Computed values

With harmonic transition-state theory on optB88-vdW//rev-vdW-DF2, we obtain for the reaction MoCp(CO)2(NO)* → MoCp(CO)(NO)* + CO* on Mo(321) precovered with 10.8 H per nm² (1.67 nm² surface supercell) (remark: the same calculation in rev-vdW-DF2 missed its lab check on clean surfaces' barriers; may be too fast, as any rise to the separated fragments isn't counted) a log10(reaction probability per collision from the gas) at 300 °C, site blocking by the layer ignored of 0.0.

Calculations on B on Si's site with added H near the interface of nitrided SiO2 on the polar faces of 4H-SiC (3.7 Å deep on the 4H-SiC side of interface 1, nitrided SiO<sub>2</sub>/Si-face 4H-SiC(0001)) with r2SCAN (remark: one site in one model; shallow levels aren't counted) yield a charge state of lowest formation energy for E<sub>F</sub> from E<sub>v</sub> to E<sub>c</sub> of 4H-SiC of 0.00 e.

With RPBE//r2SCAN+rVV10, we obtain for the removal of one surface atom as SiCl4(g) on (0001) face of β-Si<sub>3</sub>N<sub>4</sub> (6.0 OH + 6.0 NH per nm²) after adsorption of 5.3 HCl per nm² (surface unit cell of 1.50 nm²) (remark: not checked against measurements; a rebuilt layer, which a real surface needn't reach; an upper bound; the starting surface has a lower form) an E<sub>removal</sub> (easiest site found, any ligands from the surface) of 2.88 eV.

Calculations on W(CO)6 adsorbed on bare Pt(111) (coverage 0.94 per nm², intact) with r2SCAN+rVV10 (remark: the program warned about an electronic state; at best metastable, as a reacted form is lower in r2SCAN+rVV10) yield a deformation energy of the surface of 0.59 eV, an E(adsorbate in adsorbed geometry) − E(relaxed free adsorbate) of 2.92 eV, an interaction energy of the deformed adsorbate and surface of -6.30 eV and a change in nonlocal dispersion energy on adsorption of -0.97 eV.

Calculations on Ag at the Si position (AgSi) in beta-SiC (3C polytype, charge -1, spin 1, about C3v symmetry, nucleus: C with 4 Si at 1.87 to 1.89 Å, 2.91 Å from the atom with the most spin, mean of 3 alike) with HSE06 yield an isotropic ¹³C hyperfine coupling constant of 3.57 MHz, an anisotropic ¹³C HFC A<sub>aniso</sub> (A∥ = A<sub>iso</sub> + 2A_aniso) of 1.23 MHz, a spin density integrated over the atom's Voronoi cell of 0.020 electrons, a s-orbital spin population in the atom's PAW sphere of 0.001 electrons and a PAW-sphere p spin population of the atom of 0.012 electrons.

Calculations on Si3H8 adsorbed on Si-terminated PtSi(011) (axes b < a < c) precovered with 3.8 CH2CHCH2 per nm² (1.58 nm² surface supercell) with RPBE//rev-vdW-DF2 (remark: the same calculation in rev-vdW-DF2 missed its lab check on clean surfaces) yield a surface binding energy of the adsorbate, E<sub>b</sub> (negative if bound) of 0.31 eV and an adsorption energy relative to that on the clean surface (positive = destabilized) of 0.01 eV.

With r2SCAN, we obtain for interstitial H at the Lomer edge dislocation in C (Fd-3m) (Burgers vector 1/2⟨110⟩, line along ⟨110⟩, glide plane (001), core structure: 5/7 ring, one defect per 10.1 Å of line) (remark: the crystal between the cell's cores is strongly sheared) a nearest-neighbor distance of H at the dislocation core, charge state 0 of 1.11 Å, a Löwdin atomic charge of H at the dislocation core (defect charge state 0) of 0.18 e, a Hirshfeld moment on the H atom at the dislocation core (q = 0) of 0.04 μ_B, a distance of the lowest-energy site from the dislocation core centre, charge state 0 of 1.1 Å and an excess Voronoi volume of its most stable site in the clean dislocation core, for charge state 0 of 13.6 %.

Calculations on C substituting for Si at the coincidence CoSi<sub>2</sub>–Ta interface (Si-terminated CoSi<sub>2</sub>(111), bcc Ta(110)) (one impurity atom per 1.22 nm², near-coincidence match of 5:8 surface cells, in-plane rotation 24.7°, misfit accommodated by straining the tantalum 0.5% and -1.5%) with r2SCAN (remark: not checked against measurements; an idealized interface, with no sites tried inside the Ta; the conductor would break within itself first) yield a segregation energy to the Ta free surface created by fracture, relative to a substitutional solute in bulk CoSi<sub>2</sub> (negative if bound) of -3.11 eV.

Calculations on an O atom (bonded to 4 In; 2.71 Å from the defect) at interstitial H (charge -1; as a hydroxyl; nearest metals In at 2.4 Å, In at 2.7 Å, In at 2.8 Å, In at 2.8 Å and Zn at 3.2 Å) in non-crystalline In-Zn oxide of metal composition In:Zn = 5:1 with HSE06 on r2SCAN geometries (remark: such values missed their lab check; a learned potential made the glass; it may ionize in a larger cell; metals trap two of the electrons, and in HSE06 such forms are almost never as stable as charge +1; includes a lasting rearrangement of the glass) yield a NQCC C_Q for ¹⁷O of -1.77 MHz.

With RPBE//rev-vdW-DF2, we obtain for CH3OH adsorbed on Ru(0001) precovered with 1.3 dmpd per nm² (1.59 nm² cell, dmpd: 2,4-dimethylpentadienyl) (remark: the same calculation in rev-vdW-DF2 missed its lab check on clean surfaces) a surface binding energy of the adsorbate, E<sub>b</sub> (negative if bound) of 0.05 eV.

Calculations on an O atom (bonded to 3 In and 1 Ga; 2.83 Å from the defect) at an O vacancy with one H 2.1 Å away (charge -1; as H on metal; the missing O was bonded to 3 Ga; the metals nearest to the vacant site are Ga at 1.7 Å, In at 1.7 Å, Ga at 2.7 Å, Ga at 3.3 Å and Ga at 3.4 Å) in non-crystalline In-Ga oxide of metal composition In:Ga = 1:1 with r2SCAN (remark: such values missed their lab check; a learned potential made the glass; metals trap two of the electrons, and in HSE06 such forms are almost never as stable as charge +1; includes a lasting rearrangement of the glass) yield a NQCC C_Q for ¹⁷O of -2.62 MHz and a quadrupolar asymmetry parameter η<sub>Q</sub> of 0.89.

With r2SCAN, we obtain for polar orthorhombic ZrO<sub>2</sub> (space group 29) with cation-site Nd at 6.25% and compensating O vacancies on 1.56% of the O sublattice (+2% biaxially strained (111) film, disorder represented by a single Zr<sub>30</sub>Nd<sub>2</sub>O<sub>63</sub> SQS, concerted polarization flip along the tetragonal pathway) (remark: not checked against measurements; the tetragonal structure is distorted) a relative energy of the reversed state (initial state = 0, dopants not redistributed) of 22.8 meV per formula unit and a half the switched polarization along c of 37.9 μC cm⁻².

Calculations on the reaction Si3H8* → SiH3SiH2* + SiH3* on Si-terminated IrSi(011) (axes b < a < c) precovered with 5.1 F per nm² (1.57 nm² surface supercell) with harmonic transition-state theory on optB88-vdW//rev-vdW-DF2 (remark: the same calculation in rev-vdW-DF2 missed its lab check on clean surfaces' barriers; a bond is so stretched that an adsorbate may be little more than its pieces; the surface itself rearranges; only an estimate, as no saddle converged; further bonds break past the saddle) yield a common logarithm of the rate constant of the back reaction in s⁻¹ per site, at 300 °C and unit coverages of -10.7.

With r2SCAN ΔSCF, we obtain for an O atom (neighbours Zn at 1.95 Å (which has 5 O), Zn at 1.97 Å (4 O), Zn at 2.09 Å (4 O), In at 2.12 Å (5 O)) in amorphous In-Ga-Zn oxide (In:Ga:Zn = 1:4:1) (defect-free, quenched sample 4) (remark: not checked against measurements; a learned potential made the glass) a ΔE<sub>B</sub>(O 1s) with respect to the pristine-film O average of -0.43 eV.

Calculations on the Zr-Hf pair (ZrAl–HfAl) in w-AlN (charge -1, spin 1/2, about Cs symmetry, nucleus: Al with 4 N at 1.85 to 1.90 Å, 4.12 Å from the atom with the most spin, mean of 2 alike) with r2SCAN on HSE06 geometries (remark: the isotropic part lacks core polarization) yield an a<sub>iso</sub>(²⁷Al) of -5.29 MHz and a ²⁷Al anisotropic hyperfine constant b (A∥ = a + 2b) of 1.63 MHz.

With PBEsol on r2SCAN+rVV10 geometries, we obtain for a shorted capacitor of wurtzite Al0.67Sc0.33N (0001) between Ti-ended TiN(111) electrodes (8 cation planes thick, ordered alloy with zigzag chains of the rarer cation, rock-salt TiN strained to fit the film, abrupt single-domain model, with Sc in place of all the outermost cations at its top interface, polarized away from the top interface) (remark: not checked against measurements; the electrode is strained by up to 5.6%; carriers spilled into the film in r2SCAN+rVV10, so barriers and fields reflect a pinned band edge, not the interface) an internal electric field along the film normal (positive along the polarization) of 12.7 MV/cm.

Calculations on the surface reaction HCOOH* → HCO* + OH* on the (111) facet of Rh precovered with 1.3 acac nm⁻² (1.57 nm² cell, acac: acetylacetonate) with RPBE//rev-vdW-DF2 (remark: not checked against measurements) yield an energy change of the surface reaction, each species adsorbed on its own of 0.16 eV.

Calculations on Al<sub>0.75</sub>Sc<sub>0.25</sub>N (wurtzite), Zr content 6.25% of cation sites, compensating cation vacancies 2.08% of cation sites ((0001) film with ε<sub>xx</sub> = ε<sub>yy</sub> = +1% in the film plane, one Al<sub>32</sub>Sc<sub>12</sub>Zr<sub>3</sub>N<sub>48</sub> SQS supercell, all dipoles reversed together via the layered hexagonal structure) with r2SCAN+rVV10 yield a mean displacement of the anion sublattice relative to the cation sublattice of 0.893 Å and a Z* of an anion averaged over its travel of -3.06 e.

Calculations on a perfect crystal of fluorite CoSi2 (minimal cell that admits no slip, under tension along the (111) plane normal at 0 K, no transverse strain or shear, positive stress means tension) with RPBE (remark: not fully relaxed) yield a stress along the loading direction at 30% strain of 19.1 GPa.

Calculations on interstitial Mn in zinc-blende SiGe (F-43m) (an ordered alloy, charge +1, spin 2, about C3v symmetry, nucleus: Si with 4 Ge at 2.39 to 2.40 Å, 4.61 Å from the atom with the most spin, mean of 6 alike) with HSE06 (remark: the isotropic part lacks core polarization) yield an isotropic part of the ²⁹Si hyperfine tensor of -2.51 MHz and an anisotropic ²⁹Si hyperfine constant b (A∥ = a + 2b) of -0.29 MHz.

Calculations on aqueous Si-N bond scission in Si(NHSiH<sub>3</sub>)<sub>2</sub>(OH)-NHSiH<sub>3</sub> (a cluster representing silicon nitride) by H<sub>3</sub>PO<sub>4</sub> in the presence of H<sub>3</sub>O⁺ (cluster + 3 explicit waters, 1 mol dm⁻³ etchant as a preassociated complex, alternative path no. 2, associative) with r2SCAN-D4/SMD//B3LYP-D4 (remark: this method missed its lab check; ωB97M-V's Si-N barriers are far below those from measured etch rates) yield a ΔG‡ at 25 °C (maximum rise in G from the reactants or any prior minimum) of 55.3 kJ mol⁻¹.

Calculations on the Ga-F pair (GaZr–FO) in monoclinic ZrO<sub>2</sub> (q = +1, S = 1/2, 3-fold coordinated O site with a mean Zr–O distance of 2.09 Å, approximate C1 symmetry) with DD-PBE0 on HSE06 geometries (remark: a lower, rearranged state exists) yield a net spin magnetization summed over all F sites of 0.00 electrons, a net spin magnetization summed over all Ga sites of -0.01 electrons, a net spin magnetization summed over all O sites of 1.03 electrons and a net spin magnetization summed over all Zr sites of -0.03 electrons.

Calculations on N at the O position (NO) in hexagonal La<sub>2</sub>O<sub>3</sub> (P-3m1) (spin magnetic moments of 0 and 1 μB in charge states +1 and 0, respectively, metastable in charge state 0) with HSE06 (remark: one charge is never the lowest (negative U); the host also self-traps holes; such values missed their lab check) yield a luminescence band width at 0 K for capture of a hole by the defect with charge 0 of 0.43 eV.

With r2SCAN, we obtain for iodine trapped by the iridium vacancy in IrAl (Pm-3m) (I coordination: 8 Al + 6 Ir, vacancy E<sub>f</sub> included, I ref.: HI with H<sub>2</sub> evolved, Ir ref.: pure element) (remark: not checked against measurements; the real crystal is probably full of vacancies, unlike this ideal one) an E<sub>sol</sub> (no ZPE) of 8.78 eV and a zero-point-corrected energy of solution ΔE<sub>sol</sub> of 8.79 eV.

With r2SCAN, we obtain for diffusion of the O interstitial or interstitialcy along the Σ17 (410)[001] symmetric tilt grain boundary in rock-salt TiN (remark: not checked against measurements) a migration energy barrier in the [001] direction of 1.13 eV, a migration energy barrier in the [1-40] direction of 4.37 eV, a migration barrier along the easiest direction, referenced to bulk of 0.07 eV and a migration barrier in the easiest direction minus the bulk's, plus the segregation energy of -5.96 eV.

Calculations on Hf at the Al position (HfAl) in θ-Al<sub>2</sub>O<sub>3</sub> (C2/m) (charge 0, spin 1/2, on the Al site with 6 O at a mean 1.93 Å, about Cs symmetry, nucleus: Al with 4 O at 1.76 to 1.79 Å, 3.0 Å from the atom with the most spin, mean of 2 alike) with HSE06 (remark: the sign means little, as η is near 1) yield a ²⁷Al quadrupolar coupling constant of -5.03 MHz and an electric field gradient asymmetry parameter of 0.93.

Calculations on a free-standing (11-20) slab, 1 nm thick, of Ni<sub>2</sub>Al<sub>3</sub> (P-3m1) (5-atomic-layer-thick film) with PBEsol on rescaled r2SCAN geometries (remark: this method missed its lab check on elements' work functions) yield a WF of 4.80 eV.

Calculations on the aqueous cleavage of the Zr-O bond of Zr(OH)3-OZr(OH)3 (a cluster model of ZrO2) by HF (2 further explicit waters, etchant at 1 mol/L, an alternative to the lowest path found, a path on which the metal first binds the new group) with PBE0-D3(BJ)/SMD//B3LYP-D4 (remark: this method missed its lab check; the metal has fewer neighbors than in many solids, so may react far more easily than its film; the metal may hold too few waters; ωB97M-V's barriers on metals are below measured ones; forms with a further bridge, which can be much lower, were left out) yield a ΔG‡ at 25 °C (maximum rise in G from the reactants or any prior minimum) of 43.6 kJ mol⁻¹.

Calculations on interstitial W in amorphous HfO<sub>2</sub> (in the 0 charge state, mean over the most stable site of each cell) with HSE06 on r2SCAN geometries (remark: not checked against measurements; a learned potential made the glass; the glass settled further in some cells) yield an insertion energy relative to an isolated W atom of -3.09 eV.

Calculations on a 4-atom molybdenum nucleus on the clean GaN(10-10) surface (most stable cluster geometry obtained, surface reaction not included) with rev-vdW-DF2 (remark: the same calculation in r2SCAN+rVV10 missed its lab check; the intact adatom is only metastable; rests on an intact structure that is metastable against reacting with the surface) yield an island binding energy per atom with respect to well-separated adatoms (> 0 if bound) of 1.33 eV and a detachment energy of one atom to an isolated adatom of 1.93 eV.

With r2SCAN, we obtain for Sb incorporated on the Si sublattice at the NiSi<sub>2</sub>/3C-SiC coincidence interface (both crystals (111)-oriented and Si-terminated) (solute on an Si site, 1.0 Å from the interface, 1.13 nm²/solute, 9:13 matched surface cells, rotated 13.9°, SiC strained by 2.9%/2.9%) (remark: not checked against measurements; an idealized interface, with no sites tried inside the SiC) a solute segregation energy, referenced to a substitutional site in bulk NiSi<sub>2</sub> (negative values favour segregation) of -0.80 eV.

Calculations on the reactant complex of the gas-phase oxidative addition Rh(Me-amd)(CO) + H2S → RhH(Me-amd)(SH)(CO) (singlet; Me-amd: N,N'-dimethylacetamidinate) with ωB97X-D3(BJ) yield an entropy with respect to the infinitely separated reactants (298 K, 1 bar) of -147.2 J/(mol K) and a Σq_Hirshfeld (atoms of reactant 1) of -0.17 e.